DFT results

With ωB97X-D3(BJ), we obtain for gaseous c-Si5H10⁻ (doublet, anion of: cyclopentasilane) a net Hirshfeld charge on each SiH2 fragment of -0.20 e and a Hirshfeld spin density on each SiH2 group of 0.20.